Simulation summary

Tb₃CuSnS₇ (P6₃) by DFT-r2SCAN => ordinary refractive index 2.677, refractive index for light polarized along the c axis 2.654